- a-In–Ga–Zn–O with cation ratio In:Ga:Zn = 2:1:3, O atom (of those within 4 Å) whose 1s level changes most at interstitial H (charge -1): DFT (r2SCAN) (remark: such values missed their lab check; a learned potential made the glass; some sites aren't minima in HSE06; some sites include a lasting rearrangement of the glass; most sites probably have a lower form) size of the quadrupole coupling C_Q of ¹⁷O (mean over 28 sites) 3.69 MHz, size of the quadrupole coupling C_Q of ¹⁷O (lowest of 28 sites) 0.91 MHz, size of the quadrupole coupling C_Q of ¹⁷O (highest of 28 sites) 5.85 MHz, scatter (1σ) of the size of the quadrupole coupling C_Q of ¹⁷O (over 28 sites) 1.23 MHz, size of the quadrupole coupling C_Q of ¹⁷O (mean over the 3 sites where it's bonded to 1 Ga and 3 Zn) 2.94 MHz, size of the quadrupole coupling C_Q of ¹⁷O (mean over the 3 sites where it's bonded to 2 In and 1 Ga) 4.77 MHz
- a-In–Ga–Zn–O with cation ratio In:Ga:Zn = 2:3:1, O atom (of those within 4 Å) whose 1s level changes most at an O vacancy holding one H (charge -1; with two electrons trapped on metals): DFT (r2SCAN) (remark: such values missed their lab check; a learned potential made the glass; some sites may ionize in a larger cell; some sites aren't minima in HSE06; some sites include a lasting rearrangement of the glass; most sites are probably less stable than at charge +1) size of the quadrupole coupling C_Q of ¹⁷O (mean over 30 sites) 4.02 MHz, size of the quadrupole coupling C_Q of ¹⁷O (lowest of 30 sites) 2.23 MHz, size of the quadrupole coupling C_Q of ¹⁷O (highest of 30 sites) 6.98 MHz, scatter (1σ) of the size of the quadrupole coupling C_Q of ¹⁷O (over 30 sites) 1.33 MHz, size of the quadrupole coupling C_Q of ¹⁷O (mean over the 4 sites where it's bonded to 2 In and 1 Ga) 5.12 MHz, size of the quadrupole coupling C_Q of ¹⁷O (mean over the 3 sites where it's bonded to 2 In and 2 Ga) 2.82 MHz